Simulation summary

At the r2SCAN+D3(BJ)-ATM level, Th3P4-type Pa₃As₄ shows a D(E) averaged from about 0.4 eV below to about 0.4 eV above EF of 1.624 states/eV per atom.

According to r2SCAN+rVV10, a neutral vacant boron site in TaMnB₄ (P6/mmm) (simulation box of 48 atoms) (remark: doubtful) has a total spin moment ms of the cell of 1.085 μ_B.

At the PBEsol+DMFT level, NiCu₂Sb₄ (C2/m) shows a maximum long-time d-shell magnetic moment in the paramagnetic phase of 0.038 μ_B and a largest instantaneous d-electron local moment of 0.951 μ_B.

At the PBEsol level, a substitutional germanium impurity at the carbon site (site 4 of 6) in Zr₂Ta₂AlC₃ (P3m1) (substitution level 1/24) shows a D(E) averaged from about 0.4 eV below to about 0.4 eV above EF of 0.357 states/eV per atom.

According to PBEsol, a neutral vacant phosphorus site (next to 3 Cu) in Sr₂CoCuP₂ (P-6m2) (simulation box of 24 atoms) has a D(E) averaged from about 0.4 eV below to about 0.4 eV above EF of 0.622 states/eV per atom, a spin polarisation near the Fermi level of -20.96 % and a largest local magnetic moment (spin contribution) of 0.645 μ_B.

According to LDA, CrMoAs2 (Pmc21) (remark: doubtful: it includes the strain energy of another functional's geometry) has an E_f of -0.22 eV/atom.

At the vdW-DF-cx level, a neutral Se vacancy (site 9 of 9) in Hf4SnSe9Te (Cm) (30-atom cell, from the pure elements) (remark: doubtful: it includes the strain energy of another functional's geometry) shows a formation energy of 2.99 eV.

According to WC, Ag₃BiO₄ (P-43n) (remark: doubtful: it includes the strain energy of another functional's geometry) has an E_f of -0.38 eV/atom.

At the r2SCAN+SOC level, Sc₂Pd₂Pb (P4/mbm) shows a D(E) averaged from about 0.4 eV below to about 0.4 eV above EF of 0.527 states/eV per atom.

At the r²SCAN level, the (0 1 0) surface of Y₂FeC₂ (C2/m) (10.0 Å thick film) shows a D(E) averaged from about 0.2 eV below to about 0.2 eV above EF of 0.418 states/eV per atom, a spin polarisation near the Fermi level of 10.21 % and a largest local magnetic moment (spin contribution) of 1.994 μ_B.

According to r²SCAN, a neutral vacant uranium site in Li₂UN₂ (P-3m1) (30-atom supercell, referenced to the pure elements) has a formation energy of 1.37 eV.

According to PET-OMat-S (machine-learned potential), the (0 0 1) surface of VIr₂ (I4₁/amd) (11.5 Å thick film) has a surface energy γ of 3.18 J/m2.

At the PBEsol+DMFT level, orthorhombic lanthanum titanium trioxide (Pnma) shows a maximum long-time d-shell magnetic moment in the paramagnetic phase of 0.439 μ_B and a largest instantaneous d-electron local moment of 1.349 μ_B.

According to HSE06, V substituting for Ti in Hf2TiSiC4 (P3m1) (1 in 4) has a calculated largest energy gap near the Fermi level of 1.385 eV, a calculated energy gap between occupied and unoccupied states of 0.000 eV and a largest local magnetic moment (spin contribution) of 0.105 μ_B.

At the HSE06 level, a neutral nickel-on-zirconium antisite defect in Zr₃PtNi₂Zn₃ (P31m) (simulation box of 27 atoms) shows a D(E) averaged from about 0.4 eV below to about 0.4 eV above EF of 0.530 states/eV per atom.

At the r²SCAN level, the (010) surface of TaNbAu2 (Cmm2) (8.4 Å film) shows a workfunction of 4.66 eV.